Tl2WF6 in P-3m1 / DFT (LDA) / DOS near E_F (about ±0.2 eV): 1.588 states/eV per atom